First-principles data

[TASK] O vacancy near the interface of nitrided SiO2 on 4H-SiC(11-20), layer: amorphous SiO2, distance from interface 1: 2.0 Å, bonded atoms: 2 Si (remark: one site in one model; the same calculation in HSE06 missed its lab check): disproportionation energy U_eff for 2 D^q → D^(q+1) + D^(q−1), q = +1 = -1.25 eV
[optB88-vdW//rev-vdW-DF2] Nb(CH3)3Cl2 adsorbed on Si-terminated NbSi2(10-12) precovered with 13.7 Si per nm², 1.53 nm² cell (remark: the same calculation in rev-vdW-DF2 missed its lab check on clean surfaces; an adsorbed state may be short-lived; a ligand has nearly left the adsorbed molecule; the layer has a lower arrangement that the search missed): surface binding energy of the adsorbate, Eb (negative if bound) = -0.95 eV, adsorption energy difference from the bare surface (positive if weaker) = 0.61 eV
[DD-RSH-CAM] HfO2 (hafnium dioxide) in P4_2/nmc, tetragonal, Hf-site Sn (Sn_Hf) (remark: a further charge may be stable): max. stable charge state q = 0.00 e, lower end of the stable charge-state range = -2 e
[HSE06 + one-dimensional multiphonon theory] α-quartz silicon dioxide, Zr–vacancy complex (Zr_Si–V_O), spin-polarized, total moment 0 μB at charge state 0 and 1 μB at charge state -1 (remark: such values missed their lab check badly, and real capture can be far faster): direct multiphonon electron capture cross-section at 300 K, charge state 0 = 7.6e-16 cm², direct multiphonon electron capture cross-section at 150 K, charge state 0 = 1.2e-15 cm², direct multiphonon electron capture cross-section at 450 K, charge state 0 = 5.7e-16 cm², nonradiative electron capture coefficient at 300 K, direct multiphonon emission, for a center initially in charge state 0 = 1.3e-08 cm³/s, activation energy of the electron capture cross-section near 300 K, charge state 0 = -0.02 eV